First-principles data

compound	symmetry	case	theory	remark	result
Ir	Fm-3m	jump of one solute Mo atom into a neighboring Ir vacancy, 2.72 Å jump with fractional vector 0, 0.5, 0.5	r²SCAN	not checked against measurements; not relaxed in its magnetic state	saddle-point energy relative to the initial state 2.87 eV
an isolated pair of neutral H and Lu atoms	-	lowest electronic state found, the interaction energy over the bare nuclei's repulsion	scalar-relativistic r2SCAN	not checked against measurements	screening function φ(0.07 Å) 0.536; screening function φ(0.1 Å) 0.437; screening function φ(0.125 Å) 0.375; screening function φ(0.15 Å) 0.324; screening function φ(0.2 Å) 0.243; screening function φ(0.25 Å) 0.183
ordered Hf0.5Zr0.5O2	Cmmm, no. 65	Ti interstitial (Ti_i)	r2SCAN with HSE06 band edges	a lower state may be missing; the carriers may be the host's own; a charge may not be stable	lowest stable net charge -2 e
AuAl	P21/m, no. 11	oxygen displaced off-center from the gold lattice site, 2e Au site with nearest neighbour Al at 2.61 Å (β = 92°)	PBEsol	not checked against measurements	formation energy above that of the most favorable O site, at the Au-rich extreme where the formation energy of a native defect falls to zero 0.01 eV; formation energy above that of the most favorable O site, at the Al-rich extreme where the formation energy of a native defect falls to zero 0.01 eV; formation energy relative to the most stable O site, at the midpoint of the chemical potential range 0.01 eV
Re	P63/mmc	slip by 1/3[-12-10] on (10-10), under 2% compressive biaxial strain in the plane	LDA on r2SCAN geometries	not checked against measurements	unstable stacking fault energy γ_usf with relaxation only normal to the slip plane 809 mJ/m²
elementary step CH3NCH2CHN(CH3)CH3* → CH3NCH2CHN(CH2)CH3* + H* at the Ni/Si-terminated (111) surface of NiSi	-	-	r2SCAN+rVV10//rev-vdW-DF2	not checked against measurements	ΔE_rxn (species adsorbed separately) -0.33 eV
SiH2I* on Si-terminated Mo5Si3(110)	-	-	rev-vdW-DF2	this method missed its lab check	formation energy (gas-phase references: SiH4, HI, H2) -2.30 eV
fluorinated m-ZrO2(-111) with 18.0 F/nm²	-	reaction Zr* + 4 F* + Ga(NMe2)3(g) → Zr vacancy + ZrF3(NMe2)(g) + GaF(NMe2)2(g) at a top Zr atom (originally bonded to already come out onto the surface, 6.4 Å from its site, and has 6 F), 1.33 nm² cell of a rebuilt version of the surface	rev-vdW-DF2//r2SCAN+rVV10	r2SCAN+rVV10 missed its lab check on which materials etch; the surface has many rebuilt forms, and lower ones may exist; the surface is metastable, as it has a lower form	overall reaction energy per atom removed 2.40 eV
clean TiSi2(001) with the C54 structure	-	reaction Hf(NMe2)4 → C8H23HfN4* + H* (by C-H scission; Hf(NMe2)4 = tetrakis(dimethylamido)hafnium) at a full inhibitor layer of butanal (bound by butanal → C4H7O* + H*; 3.8 per nm²), 1.57 nm² supercell, gas pressure 10 Pa	transition-state theory on optB88-vdW//r2SCAN+rVV10	not checked against measurements; an unconfirmed saddle; the inhibitors move aside, over an unknown barrier; the slab has a lower form; with estimated vibrations	Arrhenius activation energy at 250 °C, relative to the adsorbed state 1.00 eV; lg(k/s⁻¹) for the reaction starting from the adsorbed state, 250 °C -1.5; base-10 logarithm of the reactive sticking coefficient, 250 °C -9.2
hydroxylated m-HfO2(-111) with terminal and bridging OH coverages of 2.3 and 2.3 nm⁻²	-	C atom (bonded to 2 C and N) of intact adsorbed aniline, adsorbate coverage of 0.76 per nm²	r2SCAN ΔSCF on r2SCAN+rVV10 geometries	not checked against measurements	ΔBE(C 1s) vs. C bonded to N and 2 C in C6H5NH2(g) -0.25 eV; initial-state part of the C 1s shift (relative to C bonded to N and 2 C in gaseous aniline) 0.89 eV; final-state (screening) part of the C 1s shift (relative to C bonded to N and 2 C in gaseous aniline) -1.14 eV
a-InGaZnO (In:Ga:Zn = 10:1:1)	-	Ga atom (bonded to 4 O; 2.35 Å from the defect) at interstitial H (charge +1; as a hydroxyl; nearest metals Ga at 2.4 Å, In at 2.6 Å, In at 2.9 Å, In at 3.1 Å and In at 3.3 Å)	r²SCAN	such values missed their lab check; a learned potential made the glass; includes a lasting rearrangement of the glass	⁷¹Ga NMR quadrupolar coupling parameter C_Q 18.5 MHz; electric field gradient asymmetry parameter 0.59
reaction CoO(Cp)* → CoO* + (Cp)* on Co(0001)	-	-	harmonic transition-state theory on RPBE//rev-vdW-DF2	the saddle has no imaginary mode on a rigid slab; the barrier may be far too high, as the path may not begin at the reactant's lowest pose	log10(k1/s⁻¹), forward step, T = 200 °C -1.3; log10(k1/s⁻¹), forward step, T = 300 °C 1.2; log10(k1/s⁻¹), forward step, T = 400 °C 3.0; log10 of the reverse rate coefficient in s⁻¹ per surface site at 300 °C, for unit coverages of the reacting species 8.8
AlN(0001) 2×2 (N adatoms, H-covered)	-	reaction In(CH3)3(g) + H* → In(CH3)2* + CH4(g) (exchange with a surface group; the molecule's C atom bonds to the surface group's H atom, and the rest of the molecule stays on the surface) at a surface N adatom, surface supercell of 1.00 nm²	r2SCAN+rVV10	not checked against measurements	adsorption energy of the reactant before it reacts (negative values mean binding) -1.07 eV; energy of reaction between isolated reactants and isolated products -0.96 eV; reaction energy ΔE, separated reactants → adsorbed products (before desorption) -1.11 eV; desorption energy of the gaseous product 0.15 eV
CH3C(O)O(ads) → CH2C(O)O(ads) + H(ads) on the Mo(110) surface	-	-	r2SCAN+rVV10//rev-vdW-DF2	not checked against measurements	ΔE_rxn (species adsorbed separately) -0.31 eV
CH2CHCH2(ads) → CH2CCH2(ads) + H(ads) on the Ru(0001) surface	-	-	harmonic transition-state theory on optB88-vdW//rev-vdW-DF2	the same calculation in rev-vdW-DF2 missed its lab check on barriers	log10(k1/s⁻¹), forward step, T = 200 °C 10.1; log10(k1/s⁻¹), forward step, T = 300 °C 10.7; log10(k1/s⁻¹), forward step, T = 400 °C 11.1; log10 of the reverse rate coefficient in s⁻¹ per surface site at 300 °C, for unit coverages of the reacting species 8.7
interstitial hydrogen in low-density amorphous InGaZnO4 (4.75 g/cm³)	-	168-atom cell, configuration 7	HISS + transition-state theory with r2SCAN prefactors	a learned potential made the glass; the activation energy is too high, to judge by measurements	log₁₀(D / cm² s⁻¹) at 100 °C for EF = E_CBM, including trapping at q = -1 -29.3; log₁₀(D / cm² s⁻¹) at 200 °C for EF = E_CBM, including trapping at q = -1 -23.4; log₁₀(D / cm² s⁻¹) at 300 °C for EF = E_CBM, including trapping at q = -1 -19.5; log₁₀(D / cm² s⁻¹) at 400 °C for EF = E_CBM, including trapping at q = -1 -16.8